Simulation summary

We ran rev-vdW-DF2 on K₄Cu₂AsSb in Amm2 and found that its hole eff. mass (directional harmonic avg.) is 1.472 m0.

When Mg7CdO8 in R-3m is calculated with PBEsol, the hole eff. mass (directional harmonic avg.) is 3.699 m0.

We ran EV93 on SrHfSe₃ in Cmcm and found that its hole eff. mass (directional harmonic avg.) is 0.516 m0.

We ran r²SCAN on B₆NP₅ in Pmm2 (under biaxial strain of -3% in the (001) plane) and found that its hole eff. mass (directional harmonic avg.) is 0.326 m0, its median optical transition energy is 6.824 eV, its elastic strain energy is 27.93 meV/atom and its average in-plane stress (tensile positive) is -14.47 GPa.